DFT results

Pd₅S₂ (C2/c, monoclinic) by PET-OMAD-S (machine-learned potential) -> isotropic shear modulus μ (Hill approximation) 31.96 GPa, VRH-averaged elastic modulus E 89.55 GPa, VRH Poisson's ratio 0.401, aggregate compressional wave velocity V_P 4.474 km s⁻¹, transverse elastic wave velocity in the polycrystal 1.821 km s⁻¹, Debye temperature from elastic constants 250.7 K
Sn₃TeSeS₂ (P-1, triclinic) by PET-OMat-S (machine-learned potential) -> isotropic shear modulus μ (Hill approximation) 10.30 GPa, VRH-averaged elastic modulus E 26.62 GPa, Γ-point frequency of the computational cell's topmost phonon branch 223.0 cm-1, energy relative to the composition-weighted average of Sn₃Te₂S₂ and Sn₃Se₂S₂ in their C2/m forms 6.418 meV/atom, VRH Poisson's ratio 0.292, aggregate compressional wave velocity V_P 2.637 km s⁻¹
CuNi₂Ru (P4/mmm, tetragonal) by MACE-MPA-0 (machine-learned potential) -> isotropic shear modulus μ (Hill approximation) 88.10 GPa, VRH-averaged elastic modulus E 228.6 GPa, elastic stiffness c11 310.5 GPa, elastic stiffness c12 107.7 GPa, elastic stiffness c13 154.3 GPa, elastic stiffness c33 239.5 GPa
Al₈Rh₂Fe (Immm, orthorhombic) by MACE-MPA-0 (machine-learned potential) (remark: not the ground state) -> isotropic shear modulus μ (Hill approximation) 57.93 GPa, VRH-averaged elastic modulus E 151.7 GPa, VRH Poisson's ratio 0.309, aggregate compressional wave velocity V_P 6.503 km s⁻¹, transverse elastic wave velocity in the polycrystal 3.417 km s⁻¹, Debye temperature from elastic constants 466.2 K
Sb₂Te₂SeS (P-1, triclinic) by SOGGA -> isotropic shear modulus μ (Hill approximation) 12.02 GPa, VRH-averaged elastic modulus E 30.81 GPa, Γ-point frequency of the computational cell's topmost phonon branch 301.1 cm-1, energy relative to the composition-weighted average of SbTeSe and SbTeS in their C2/m forms 4.050 meV/atom, VRH Poisson's ratio 0.282, aggregate compressional wave velocity V_P 2.542 km s⁻¹
Zr4MoC4 (I4/m) by MACE-MPA-0 (machine-learned potential) -> isotropic shear modulus μ (Hill approximation) 135.7 GPa, VRH-averaged elastic modulus E 339.1 GPa, elastic stiffness c11 399.7 GPa, elastic stiffness c12 141.1 GPa, elastic stiffness c13 122.9 GPa, elastic stiffness c33 455.4 GPa
chalcopyrite ZnGeAs₂ (I-42d, tetragonal) by DFT (LDA) -> isotropic shear modulus μ (Hill approximation) 38.90 GPa, VRH-averaged elastic modulus E 98.37 GPa, elastic stiffness c11 105.1 GPa, elastic stiffness c12 53.01 GPa, elastic stiffness c13 51.78 GPa, elastic stiffness c33 103.0 GPa
Zn₅MgS₃Se₃ (Cm, monoclinic) by MACE-MPA-0 (machine-learned potential) -> isotropic shear modulus μ (Hill approximation) 26.45 GPa, VRH-averaged elastic modulus E 69.30 GPa, VRH Poisson's ratio 0.310
PdAu8 (I4/mmm) by PET-MAD-S 1.6 (machine-learned potential) -> isotropic shear modulus μ (Hill approximation) 24.74 GPa, VRH-averaged elastic modulus E 69.48 GPa, elastic stiffness c11 157.6 GPa, elastic stiffness c12 96.00 GPa, elastic stiffness c13 109.4 GPa, elastic stiffness c33 144.1 GPa
Hf3Ti5N8 (R-3m) by PET-OMat-S (machine-learned potential) -> isotropic shear modulus μ (Hill approximation) 153.3 GPa, VRH-averaged elastic modulus E 384.9 GPa, elastic stiffness c11 457.9 GPa, elastic stiffness c12 157.8 GPa, elastic stiffness c13 172.0 GPa, elastic stiffness c33 438.1 GPa
LiCdInSe3 (P1) by MACE-MPA-0 (machine-learned potential) -> isotropic shear modulus μ (Hill approximation) 14.01 GPa, VRH-averaged elastic modulus E 36.67 GPa, VRH Poisson's ratio 0.309, aggregate compressional wave velocity V_P 3.294 km s⁻¹, transverse elastic wave velocity in the polycrystal 1.733 km s⁻¹, Debye temperature from elastic constants 190.1 K
BiTi₂Sb (P2₁, monoclinic) by PET-MAD-S 1.6 (machine-learned potential) -> isotropic shear modulus μ (Hill approximation) 44.78 GPa, VRH-averaged elastic modulus E 115.3 GPa, Γ-point frequency of the computational cell's topmost phonon branch 228.5 cm-1, energy relative to the composition-weighted average of TiBi and TiSb in their P213 forms 11.72 meV/atom, VRH Poisson's ratio 0.287, aggregate compressional wave velocity V_P 4.198 km s⁻¹
PdNa₂Cl₆ (R-3, rhombohedral) by SevenNet-0+D3(BJ) (machine-learned potential) -> isotropic shear modulus μ (Hill approximation) 5.71 GPa, VRH-averaged elastic modulus E 15.46 GPa, elastic stiffness c11 31.77 GPa, elastic stiffness c12 16.51 GPa, elastic stiffness c13 11.10 GPa, elastic stiffness c33 23.01 GPa
YFeB (P4/nmm) by SevenNet-l3i5 (machine-learned potential) -> isotropic shear modulus μ (Hill approximation) 44.09 GPa, VRH-averaged elastic modulus E 111.1 GPa, elastic stiffness c11 184.7 GPa, elastic stiffness c12 36.51 GPa, elastic stiffness c13 48.20 GPa, elastic stiffness c33 91.43 GPa
SnCu₂MgTe₄ (P-42m, tetragonal) by PET-OMAD-S (machine-learned potential) -> isotropic shear modulus μ (Hill approximation) 15.42 GPa, VRH-averaged elastic modulus E 41.64 GPa, elastic stiffness c11 58.71 GPa, elastic stiffness c12 39.61 GPa, elastic stiffness c13 39.93 GPa, elastic stiffness c33 59.51 GPa
La₂C₂O (C2/c, monoclinic) by SevenNet-l3i5 (machine-learned potential) -> isotropic shear modulus μ (Hill approximation) 27.71 GPa, VRH-averaged elastic modulus E 75.68 GPa, VRH Poisson's ratio 0.366, aggregate compressional wave velocity V_P 4.843 km s⁻¹, transverse elastic wave velocity in the polycrystal 2.228 km s⁻¹, Debye temperature from elastic constants 280.5 K
Ru₃Cu₂O₈ (C2/m, monoclinic) by DFT-PBEsol (remark: doubtful) -> isotropic shear modulus μ (Hill approximation) 50.91 GPa, VRH-averaged elastic modulus E 137.5 GPa, VRH Poisson's ratio 0.350, aggregate compressional wave velocity V_P 5.730 km s⁻¹, transverse elastic wave velocity in the polycrystal 2.749 km s⁻¹, Debye temperature from elastic constants 419.1 K
ZnSn₂O₃ (Pmmn, orthorhombic) by MACE-MPA-0+D3(BJ) (machine-learned potential) -> isotropic shear modulus μ (Hill approximation) 15.40 GPa, VRH-averaged elastic modulus E 40.48 GPa, VRH Poisson's ratio 0.314
Cs4Na2Li2TeSe3 (Fmm2) by PET-OMat-S+D3(BJ) (machine-learned potential) -> isotropic shear modulus μ (Hill approximation) 9.83 GPa, VRH-averaged elastic modulus E 25.25 GPa, Γ-point frequency of the computational cell's topmost phonon branch 284.7 cm-1, energy relative to the composition-weighted average of Cs₂NaLiTe₂ and Cs₂NaLiSe₂ in their P-4m2 forms 8.314 meV/atom, VRH Poisson's ratio 0.284, aggregate compressional wave velocity V_P 2.816 km s⁻¹
PdRuLaSi₂ (I-4m2, tetragonal) by PET-MAD-S 1.6 (machine-learned potential) -> isotropic shear modulus μ (Hill approximation) 60.37 GPa, VRH-averaged elastic modulus E 151.7 GPa, elastic stiffness c11 203.6 GPa, elastic stiffness c12 93.81 GPa, elastic stiffness c13 73.27 GPa, elastic stiffness c33 108.3 GPa
NiMn₅ (P-62m, hexagonal) by MEAM (force field) -> isotropic shear modulus μ (Hill approximation) 44.91 GPa, VRH-averaged elastic modulus E 121.8 GPa, elastic stiffness c11 206.3 GPa, elastic stiffness c12 114.7 GPa, elastic stiffness c13 101.4 GPa, elastic stiffness c33 219.6 GPa
ZrHfLiN₃ (C2/m, monoclinic) by PET-OMat-S (machine-learned potential) -> isotropic shear modulus μ (Hill approximation) 70.28 GPa, VRH-averaged elastic modulus E 178.8 GPa, Γ-point frequency of the computational cell's topmost phonon branch 669.8 cm-1, energy relative to the composition-weighted average of LiHf₂N₃ and LiZr₂N₃ in their P-3m1 forms 1.150 meV/atom, VRH Poisson's ratio 0.272, aggregate compressional wave velocity V_P 5.474 km s⁻¹
ScY₂N₃ (Immm, orthorhombic) by DFT-PBEsol -> isotropic shear modulus μ (Hill approximation) 134.9 GPa, VRH-averaged elastic modulus E 324.1 GPa, VRH Poisson's ratio 0.202, aggregate compressional wave velocity V_P 8.089 km s⁻¹, transverse elastic wave velocity in the polycrystal 4.945 km s⁻¹, Debye temperature from elastic constants 686.4 K
HgCd₃MgSeTe₄ (Cm, monoclinic) by DFT-HSE06 -> isotropic shear modulus μ (Hill approximation) 14.84 GPa, VRH-averaged elastic modulus E 39.69 GPa, energy relative to the composition-weighted average of Cd₄HgSeTe₄ and Mg₄HgSeTe₄ in their Imm2 forms 5.258 meV/atom, VRH Poisson's ratio 0.337, aggregate compressional wave velocity V_P 3.265 km s⁻¹, transverse elastic wave velocity in the polycrystal 1.618 km s⁻¹